Cl2Zr (space group P63/mmc, No. 194), start: r²SCAN by GW (G0W0 from r2SCAN) → computed band gap 1.46 eV
Ag11Cu4SbTa4Te20 (space group P-4, No. 81) by r2SCAN+rVV10 → computed band gap 0.00 eV
CsLaO7Ta2 (space group P4/mmm, No. 123) by HSE → computed band gap 3.83 eV
BPd4 (space group C2/c, No. 15) by r²SCAN → computed band gap 0.00 eV
InO6Tl3 (space group R-3, No. 148) by HSE → computed band gap 0.86 eV
Bi16O23 (space group P1, No. 1), spin-paired calculation by r²SCAN → computed band gap 1.33 eV
As2GeO7 (space group P-1, No. 2) by HSE → computed band gap 4.71 eV
Ca3O6Sr (space group P4/nmm, No. 129) by HSE → computed band gap 4.44 eV
Ca2Ge3O8 (space group C2/m, No. 12) by HSE → computed band gap 5.09 eV
Cu3Nb7Pb4 (space group Immm, No. 71) by r2SCAN+U → computed band gap 0.00 eV
AlC2Ru6Zr (space group Fm-3m, No. 225) by HSE → computed band gap 0.00 eV
Bi9Ca4CdO30Sb (space group P3, No. 143) by HSE → computed band gap 2.46 eV
Al3CuLa4O12 (space group R-3c, No. 167) by HSE → computed band gap 2.58 eV
Al2AsBeInSe4 (space group P1, No. 1) by HSE → computed band gap 2.95 eV
TaO2(NO3) (space group Immm) by HSE → computed band gap 4.52 eV
MgNi2O3 (space group Immm, No. 71) by HSE → computed band gap 4.87 eV
AgPSF2 (space group P21/c) by HSE → computed band gap 4.04 eV
Ge3Mo2O12 (space group P2/m, No. 10) by r2SCAN+rVV10 → computed band gap 1.43 eV
BaInIrOsSc4 (space group Cmcm, No. 63), spin-paired calculation by r2SCAN+rVV10 → computed band gap 0.00 eV
AsMnO4 (space group P21/c, No. 14) by HSE → computed band gap 3.11 eV
BaPbAl4O2(BO3)4 (space group P-1) by HSE → computed band gap 5.40 eV
Cu5La3 (space group Cmcm, No. 63) by r²SCAN → computed band gap 0.00 eV
NaGaTe2 (space group P1), no spin by r²SCAN → computed band gap 0.77 eV
V2Si4O13 (space group P1) by r²SCAN → computed band gap 3.67 eV